Simulation summary

delafossite CuFeO₂ was studied in r²SCAN+U, where its copper electric field gradient (Vzz) equals -8.27 ×10²¹ V/m², its copper electric field gradient (EFG) asymmetry parameter equals 0.01, its magnitude of the Cu quadrupole coupling constant equals 44.0 MHz, its highest Cu NQR frequency equals 22.0 MHz, its iron electric field gradient (Vzz) equals 3.21 ×10²¹ V/m² and its iron electric field gradient (EFG) asymmetry parameter equals 0.01.
SrSi(BO₃)₂ [R-3] was studied in r2SCAN meta-GGA, where its strontium electric field gradient (Vzz) equals -5.68 ×10²¹ V/m², its strontium electric field gradient (EFG) asymmetry parameter equals 0.00, its magnitude of the Sr quadrupole coupling constant equals 41.9 MHz, its highest Sr NQR frequency equals 6.99 MHz, its silicon electric field gradient (Vzz) equals 0.36 ×10²¹ V/m² and its silicon electric field gradient (EFG) asymmetry parameter equals 0.00.
Pd9Ag2Sn [P4/mmm] was studied in r2SCAN meta-GGA, where its silver electric field gradient (Vzz) equals 0.48 ×10²¹ V/m², its silver electric field gradient (EFG) asymmetry parameter equals 0.00, its tin electric field gradient (Vzz) equals -3.35 ×10²¹ V/m² and its tin electric field gradient (EFG) asymmetry parameter equals 0.00.
ZrNi2Zn [P63/mmc] was studied in r2SCAN meta-GGA, where its zirconium electric field gradient (Vzz) equals -4.64 ×10²¹ V/m², its zirconium electric field gradient (EFG) asymmetry parameter equals 0.00, its magnitude of the Zr quadrupole coupling constant equals 19.8 MHz, its highest Zr NQR frequency equals 5.93 MHz, its nickel electric field gradient (Vzz) equals -3.61 ×10²¹ V/m² and its nickel electric field gradient (EFG) asymmetry parameter equals 0.00.
Within r²SCAN+rVV10, BaAu₂BiAs [P2₁/m] is found to have a barium electric field gradient (Vzz) of -1.92 ×10²¹ V/m², a barium electric field gradient (EFG) asymmetry parameter of 0.82, a magnitude of the Ba quadrupole coupling constant of 10.9 MHz, a highest Ba NQR frequency of 6.05 MHz, a bismuth electric field gradient (Vzz) of -49.4 ×10²¹ V/m² and a bismuth electric field gradient (EFG) asymmetry parameter of 0.27.
RbLa₂C₆O₆N₆Cl [P6₃/m] was studied in r2SCAN meta-GGA, where its chlorine electric field gradient (Vzz) equals 5.44 ×10²¹ V/m², its chlorine electric field gradient (EFG) asymmetry parameter equals 0.00, its magnitude of the Cl quadrupole coupling constant equals 10.7 MHz and its highest Cl NQR frequency equals 5.37 MHz.
Within r2SCAN meta-GGA, K₂BeF₄ [Pnma] is found to have a beryllium electric field gradient (Vzz) of 0.052 ×10²¹ V/m², a beryllium electric field gradient (EFG) asymmetry parameter of 0.97, a magnitude of the Be quadrupole coupling constant of 0.067 MHz and a highest Be NQR frequency of 0.038 MHz.
CaAu6In5 [C2/m] was studied in r2SCAN meta-GGA, where its calcium electric field gradient (Vzz) equals 1.72 ×10²¹ V/m², its calcium electric field gradient (EFG) asymmetry parameter equals 0.66, its magnitude of the Ca quadrupole coupling constant equals 1.69 MHz and its highest Ca NQR frequency equals 0.346 MHz.
Within r²SCAN+rVV10, Cs₃Cu₃Ta₂S₈ [C2] is found to have a tantalum electric field gradient (Vzz) of -10.7 ×10²¹ V/m², a tantalum electric field gradient (EFG) asymmetry parameter of 0.94, a magnitude of the Ta quadrupole coupling constant of 821 MHz and a highest Ta NQR frequency of 159 MHz.
Na2ZnRhF7 [Imma] was studied in r2SCAN meta-GGA, where its zinc electric field gradient (Vzz) equals -3.80 ×10²¹ V/m², its zinc electric field gradient (EFG) asymmetry parameter equals 0.19, its magnitude of the Zn quadrupole coupling constant equals 11.2 MHz, its highest Zn NQR frequency equals 3.34 MHz, its rhodium electric field gradient (Vzz) equals -4.75 ×10²¹ V/m² and its rhodium electric field gradient (EFG) asymmetry parameter equals 0.25.
CaTi₄O₈ [C2/m] was studied in r²SCAN+U, where its calcium electric field gradient (Vzz) equals -3.31 ×10²¹ V/m², its calcium electric field gradient (EFG) asymmetry parameter equals 0.37, its magnitude of the Ca quadrupole coupling constant equals 3.27 MHz and its highest Ca NQR frequency equals 0.690 MHz.
Within r²SCAN+rVV10, K2ZnSn2Se6 [P4/ncc] is found to have a zinc electric field gradient (Vzz) of -0.42 ×10²¹ V/m², a zinc electric field gradient (EFG) asymmetry parameter of 0.00, a magnitude of the Zn quadrupole coupling constant of 1.23 MHz, a highest Zn NQR frequency of 0.369 MHz, a tin electric field gradient (Vzz) of 8.28 ×10²¹ V/m² and a tin electric field gradient (EFG) asymmetry parameter of 0.35.
Within r2SCAN meta-GGA, ScHf₃Zn₄ [Pmmm] is found to have a scandium electric field gradient (Vzz) of 1.70 ×10²¹ V/m², a scandium electric field gradient (EFG) asymmetry parameter of 0.41, a magnitude of the Sc quadrupole coupling constant of 9.03 MHz and a highest Sc NQR frequency of 1.90 MHz.
Within r2SCAN meta-GGA, CaAgGa₂ [Cmcm] is found to have a gallium electric field gradient (Vzz) of -4.20 ×10²¹ V/m², a gallium electric field gradient (EFG) asymmetry parameter of 0.52, a magnitude of the Ga quadrupole coupling constant of 17.4 MHz and a highest Ga NQR frequency of 9.06 MHz.
Within r2SCAN meta-GGA, Ce₂Sc₂Si₂C [I4/mmm] is found to have a carbon electric field gradient (Vzz) of 0.60 ×10²¹ V/m² and a carbon electric field gradient (EFG) asymmetry parameter of 0.00.
Cs₃YU₂Te₆ [C2/m] was studied in r²SCAN+rVV10, where its yttrium electric field gradient (Vzz) equals 0.173 ×10²¹ V/m² and its yttrium electric field gradient (EFG) asymmetry parameter equals 0.61.
Within r2SCAN meta-GGA, Y₂SeS [R-3m] is found to have an yttrium electric field gradient (Vzz) of 0.21 ×10²¹ V/m², an yttrium electric field gradient (EFG) asymmetry parameter of 0.00, a selenium electric field gradient (Vzz) of 1.74 ×10²¹ V/m², a selenium electric field gradient (EFG) asymmetry parameter of 0.00, a sulfur electric field gradient (Vzz) of -0.30 ×10²¹ V/m² and a sulfur electric field gradient (EFG) asymmetry parameter of 0.00.
Pd6Cu2Ag [Fmmm] was studied in r2SCAN meta-GGA, where its copper electric field gradient (Vzz) equals -0.77 ×10²¹ V/m², its copper electric field gradient (EFG) asymmetry parameter equals 0.26, its magnitude of the Cu quadrupole coupling constant equals 4.09 MHz, its highest Cu NQR frequency equals 2.07 MHz, its silver electric field gradient (Vzz) equals -1.91 ×10²¹ V/m² and its silver electric field gradient (EFG) asymmetry parameter equals 0.59.
Ca₂Au₅Ga₄ [Fmmm] was studied in r2SCAN meta-GGA, where its calcium electric field gradient (Vzz) equals 1.28 ×10²¹ V/m², its calcium electric field gradient (EFG) asymmetry parameter equals 0.25, its magnitude of the Ca quadrupole coupling constant equals 1.27 MHz, its highest Ca NQR frequency equals 0.270 MHz, its gallium electric field gradient (Vzz) equals -7.11 ×10²¹ V/m² and its gallium electric field gradient (EFG) asymmetry parameter equals 0.78.
C₈H₇BF₄O₂Si [P-1] was studied in r²SCAN+rVV10, where its silicon electric field gradient (Vzz) equals 6.80 ×10²¹ V/m², its silicon electric field gradient (EFG) asymmetry parameter equals 0.40, its boron electric field gradient (Vzz) equals 2.88 ×10²¹ V/m², its boron electric field gradient (EFG) asymmetry parameter equals 0.42, its magnitude of the B quadrupole coupling constant equals 2.82 MHz and its highest B NQR frequency equals 1.45 MHz.
CoSn2 [C2/m] was studied in r2SCAN meta-GGA, where its cobalt electric field gradient (Vzz) equals -2.94 ×10²¹ V/m², its cobalt electric field gradient (EFG) asymmetry parameter equals 0.86, its magnitude of the Co quadrupole coupling constant equals 29.8 MHz and its highest Co NQR frequency equals 5.88 MHz.
Within r2SCAN meta-GGA, Y₃ZrPt₁₂ [P4/mmm] is found to have a zirconium electric field gradient (Vzz) of -1.10 ×10²¹ V/m², a zirconium electric field gradient (EFG) asymmetry parameter of 0.00, a magnitude of the Zr quadrupole coupling constant of 4.70 MHz and a highest Zr NQR frequency of 1.41 MHz.
Cs₂OsO₂Cl₄ [I4/mmm] was studied in r²SCAN+rVV10, where its cesium electric field gradient (Vzz) equals -5.48 ×10²¹ V/m², its cesium electric field gradient (EFG) asymmetry parameter equals 0.00, its magnitude of the Cs quadrupole coupling constant equals 0.454 MHz, its highest Cs NQR frequency equals 0.097 MHz, its oxygen electric field gradient (Vzz) equals -8.73 ×10²¹ V/m² and its oxygen electric field gradient (EFG) asymmetry parameter equals 0.00.
C7H4OCl2 [P21] was studied in r²SCAN+rVV10, where its oxygen electric field gradient (Vzz) equals -17.7 ×10²¹ V/m², its oxygen electric field gradient (EFG) asymmetry parameter equals 0.35, its magnitude of the O quadrupole coupling constant equals 11.0 MHz and its highest O NQR frequency equals 3.22 MHz.